With r2SCAN+rVV10 + transition-state theory with a kT/h prefactor, we obtain for Si_2O≡Si dangling bond near the Si(001)/SiO2 interface (1.2 Å into the Si from interface 1, total charge 0, reaction: Si• + H2 → Si-H + H) (remark: one path at one site in one model; the released atom ends up bonded, not free; the same calculation in HSE06 missed its lab check) a base-10 logarithm of the zero-point-corrected forward rate in s⁻¹ at 125 °C of 4.0, a base-10 logarithm of the zero-point-corrected forward rate in s⁻¹ at 400 °C of 7.9, a base-10 logarithm of the reverse rate constant (s⁻¹) including zero-point energy at 125 °C of -0.2 and a base-10 logarithm of the reverse rate constant (s⁻¹) including zero-point energy at 400 °C of 5.4.
With HSE06 + transition-state theory with a kT/h prefactor, we obtain for host-network oxygen near the interface of a-InGaZnO4 covered by a-Al2O3 (6.6 Å into the amorphous InGaZnO4 from interface 2, total charge +1, reaction: O-H → H on another O, sought towards the channel's middle) (remark: one path at one site in one model; may include a change elsewhere in the stack; not checked against measurements) a base-10 logarithm of the zero-point-corrected forward rate in s⁻¹ at 125 °C of -2.7 and a base-10 logarithm of the zero-point-corrected forward rate in s⁻¹ at 400 °C of 3.9.
With r2SCAN + transition-state theory with a kT/h prefactor, we obtain for regular In-O bond near the a-HfO2/a-In2O3 interface (1.1 Å into the amorphous In2O3 from interface 2, total charge 0, reaction: In-O + H2 → In-H + H-O) (remark: one path at one site in one model; an end point may not be fully relaxed; not checked against measurements) a base-10 logarithm of the zero-point-corrected forward rate in s⁻¹ at 125 °C of 10.3, a base-10 logarithm of the zero-point-corrected forward rate in s⁻¹ at 400 °C of 11.6, a base-10 logarithm of the reverse rate constant (s⁻¹) including zero-point energy at 125 °C of 6.2 and a base-10 logarithm of the reverse rate constant (s⁻¹) including zero-point energy at 400 °C of 9.1.
With RPBE + transition-state theory with a kT/h prefactor, we obtain for oxygen vacancy near the Si4O5N2/Si(001) interface (0.3 Å into the amorphous Si4O5N2 from interface 1, total charge 0, reaction: Si-Si + HCl → Si-Cl + H-Si) (remark: one path at one site in one model; not checked against measurements) a base-10 logarithm of the zero-point-corrected forward rate in s⁻¹ at 125 °C of -10.4, a base-10 logarithm of the zero-point-corrected forward rate in s⁻¹ at 400 °C of -0.6, a base-10 logarithm of the reverse rate constant (s⁻¹) including zero-point energy at 125 °C of -4.1 and a base-10 logarithm of the reverse rate constant (s⁻¹) including zero-point energy at 400 °C of 3.1.
With HSE06 + transition-state theory with a kT/h prefactor, we obtain for an O vacancy near the interface of amorphous HfO2 on amorphous InGa3Zn2O8 (2.0 Å into the amorphous HfO2 from interface 1, total charge +2, reaction: H in the O vacancy + H on a nearby anion → the vacancy + H2) (remark: one path at one site in one model; not checked against measurements) a base-10 logarithm of the zero-point-corrected forward rate in s⁻¹ at 125 °C of 3.9, a base-10 logarithm of the zero-point-corrected forward rate in s⁻¹ at 400 °C of 7.8, a base-10 logarithm of the reverse rate constant (s⁻¹) including zero-point energy at 125 °C of 6.5 and a base-10 logarithm of the reverse rate constant (s⁻¹) including zero-point energy at 400 °C of 9.4.
Calculations on a Si dangling bond (backed by two Ge and one O) near the interface of HfO2/SiO2 on Si0.75Ge0.25(001) strained to Si (0.4 Å into the Si0.75Ge0.25 from interface 4, the lower (001) face of Si0.75Ge0.25 against SiO2, total charge 0, reaction: Si-H + H2O → Si-OH + H2) with r2SCAN+rVV10 + transition-state theory with a kT/h prefactor (remark: one path at one site in one model; not checked against measurements) yield a base-10 logarithm of the zero-point-corrected forward rate in s⁻¹ at 125 °C of -16.1 and a base-10 logarithm of the zero-point-corrected forward rate in s⁻¹ at 400 °C of -4.0.
Calculations on a •N≡Si2Al center near the Si3N4 interface with polar Al0.25Ga0.75N surfaces (1.2 Å into the amorphous Si3N4 from interface 1, the metal face, (0001), of Al0.25Ga0.75N against Si3N4, total charge 0, reaction: N-H + H′2 → N-H′ + HH′) with r2SCAN+rVV10 + transition-state theory with a kT/h prefactor (remark: one path at one site in one model; an end point may not be fully relaxed; more than one step, with one saddle converged; not checked against measurements) yield a base-10 logarithm of the zero-point-corrected forward rate in s⁻¹ at 125 °C of -0.7 and a base-10 logarithm of the zero-point-corrected forward rate in s⁻¹ at 400 °C of 5.1.
With r2SCAN + transition-state theory with a kT/h prefactor, we obtain for V_O defect in the interface region of a-Al2O3 on a-In3GaZn2O8 (5.2 Å into the amorphous Al2O3 from interface 1, total charge +1, reaction: H in the O vacancy → the vacancy + H on a nearby anion) (remark: one path at one site in one model; not checked against measurements) a base-10 logarithm of the zero-point-corrected forward rate in s⁻¹ at 125 °C of -30.5, a base-10 logarithm of the zero-point-corrected forward rate in s⁻¹ at 400 °C of -12.5, a base-10 logarithm of the reverse rate constant (s⁻¹) including zero-point energy at 125 °C of -1.6 and a base-10 logarithm of the reverse rate constant (s⁻¹) including zero-point energy at 400 °C of 4.6.